HSE06 run on RuIr7 (Fm-3m, cubic), neutral iridium-site vacancy (next to 12 Ir), supercell size: 32 atoms, chemical potential limit: Ir-rich (remark: doubtful: it includes the strain energy of another functional's geometry) finished: defect formation energy = 2.2 eV
r2SCAN+D3(BJ) run on Zr5NbCN5 (P4/mmm, tetragonal), neutral nitrogen-site vacancy (next to 1 Nb and 5 Zr), 48-atom cell, chemical potentials of the pure elements finished: defect formation energy = 3.5 eV
HSE06 run on AgCuZn2 (I-4m2, tetragonal), neutral copper on the zinc site (site 1 of 2), 36-atom cell, chemical potentials of the pure elements (remark: doubtful: it includes the strain energy of another functional's geometry) finished: defect formation energy = 0.1 eV
PBEsol run on D019 Co3Pt, neutral interstitial boron, 24-atom cell, chemical potentials of the pure elements finished: defect formation energy = 0.8 eV
r2SCAN run on Hf3S4Te2 (P-3m1, trigonal), neutral tellurium on the hafnium site (3-fold site), 36-atom cell, chemical potentials of the pure elements (remark: doubtful: it includes the strain energy of another functional's geometry) finished: defect formation energy = 4.8 eV
r2SCAN run on HfGe4SiN8 (R3m, rhombohedral), neutral germanium-site vacancy (4-fold site), 28-atom cell, chemical potentials of the pure elements (remark: doubtful: it includes the strain energy of another functional's geometry) finished: defect formation energy = 8.4 eV
LAK run on Al2B4N5As (Cm, monoclinic), neutral aluminum-site vacancy (site 2 of 2), 24-atom cell, chemical potentials of the pure elements (remark: doubtful: it includes the strain energy of another functional's geometry) finished: defect formation energy = 4.8 eV
r2SCAN run on TaW3N4 (Pmm2, orthorhombic), neutral nitrogen-site vacancy (site 3 of 4), 32-atom cell, chemical potentials of the pure elements finished: defect formation energy = 1.4 eV
r2SCAN+rVV10 run on TiMo3S2Se6 (P3m1), neutral S vacancy (site 1 of 2), 48-atom cell, from the pure elements finished: defect formation energy = 3.7 eV
SCAN+rVV10 run on ZrPtIn (F-43m), neutral In vacancy, 24-atom cell, from the pure elements (remark: doubtful: it includes the strain energy of another functional's geometry) finished: defect formation energy = 3.0 eV
HSE06 run on Si6CGe5 (C222), neutral O interstitial, 24-atom cell, from the pure elements (remark: doubtful: it includes the strain energy of another functional's geometry) finished: defect formation energy = -1.9 eV
PBEsol run on NbPd4 (I4/m), neutral Pd vacancy, 40-atom cell, Nb-rich finished: defect formation energy = 1.4 eV